Calculated properties

hexagonal ZnO in P6_3mc, No. 186, As substituting for O at a c-type threading screw dislocation (TSD), [0001] Burgers vector, [0001] line, energetically preferred core among those found, defect–defect distance along the line 10.4 Å / r2SCAN / dNN(As), bulk, q = +1 2.39 angstrom / Löwdin charge of As in the bulk, charge state +1 -0.88 e / local magnetic moment of As in the bulk host, charge state +1 (Hirshfeld partitioning) 0.87 μB
cubic ZnSe in F-43m, No. 216, substitutional As on the Se site at the Se-core 30° Shockley partial, b = (1/6)⟨112⟩, line along ⟨110⟩, gliding on (111), most stable core structure found, 16.0 Å of dislocation line per defect / r2SCAN / distance between As and its closest neighboring atom at the core, charge +1 2.38 angstrom / net atomic charge of As at the dislocation core from Löwdin population analysis, charge state +1 -0.84 e / core-centre distance of the minimum-energy site, charge +1 2.0 angstrom / excess Voronoi volume of its most stable site in the clean dislocation core, for charge state +1 -0.4 %